Calculated properties

We ran DFT (PBEsol) on the (0001) surface of Co3Ga [P63/mmc] (8.1 Å film) and found that its density of states within about 0.2 eV of the Fermi level is 1.256 states/eV per atom, its spin polarisation near the Fermi level is -72.08 % and its largest spin moment on one atom is 1.545 μB. We ran HSE06@PBE on the monoclinic NaN3(100) surface (14.8 Å thick) and found that its electron affinity is 0.88 eV. When a freestanding sheet of TiS2 [P-3m1, trigonal] (1 monolayer) is calculated with PET-MAD-S 1.6 (machine-learned potential) (remark: doubtful: it includes the strain energy of another functional's geometry), the energy of formation is -1.51 eV per atom. We ran HSE06 hybrid DFT on the InScN2(10-10) surface [R-3m, rhombohedral] (3.8 Å thick) and found that its calculated band gap is 1.24 eV. We ran DFT (PBE) on a neutral Si vacancy (site 1 of 4) in Si4GeC3 [Cm] (32-atom cell) and found that its density of states within about 0.4 eV of the Fermi level is 0.100 states/eV per atom. When the Ga2InP2As(010) surface [Cm, monoclinic] (4.0 Å thick) is calculated with r2SCAN meta-GGA, the mean distance to the nearest neighbour is 2.347 Å, the distance between the film's outermost nuclei is 2.700 Å and the shortest distance between two atoms is 2.282 Å. We ran PET-OMat-S (machine-learned potential) on a neutral C vacancy in rock-salt HfC [Fm-3m] (32-atom cell, Hf-rich) and found that its defect formation energy is -0.76 eV. When the (100) surface of TiVO4 [P-421m] (9.1 Å film) is calculated with vdW-DF-cx (remark: doubtful), the density of states within about 0.2 eV of the Fermi level is 0.219 states/eV per atom and the spin polarisation near the Fermi level is 98.13 %. When an Au_Ni center in Al3CuNiPt [R3m, rhombohedral] (1/4 substitution) is calculated with DFT (PBEsol), the density of states within about 0.4 eV of the Fermi level is 0.463 states/eV per atom. When the CrCuS2(11-20) surface [R3m, rhombohedral] (5.2 Å thick) is calculated with DFT (PBEsol), the work function is 4.99 eV. When the AlBN2(11-20) surface [P3m1, trigonal] (5.7 Å thick) is calculated with HSE06@PBE, the electron affinity is 2.39 eV. We ran DFT (PBE) on AlIn2NAs2 [Imm2, orthorhombic] and found that its volume is 21.9 Å³ per atom.